monoclinic ZrNa4CO6(1 0 0) (C2), 4.7 Å thick film; DFT-PBE; E_surf 0.52 J m-2
pseudobrookite magnesium dititanate(0 0 1), 15.2 Å thick film; DFT (LDA) (remark: doubtful: it includes the strain energy of another functional's geometry); E_surf 1.59 J m-2
rhombohedral ordered In0.5Al0.5Sb(11-20) (R3m), 6.7 Å thick film; DFT-r2SCAN (remark: doubtful: it includes the strain energy of another functional's geometry); E_surf 0.55 J m-2
β-molybdenum disilicide(0001) (P6222), 10.9 Å thick film; DFT-PBEsol; E_surf 2.29 J m-2
trigonal SnGe2Se2Te(11-20) (P3m1), 6.2 Å thick film; DFT-PBE; E_surf 0.30 J m-2
rhombohedral antimony(0001) (R-3m), 3.7 Å thick film; DFT-PBEsol; E_surf 0.27 J m-2
GeSi3C3Sn (P3m1), (11-20) surface, 8.5 Å film; DFT-PBE; E_surf 0.73 J m-2
low-cristobalite gallium phosphate(1 1 0), 4.8 Å thick film; DFT-PBE (remark: doubtful: it includes the strain energy of another functional's geometry); E_surf 0.48 J m-2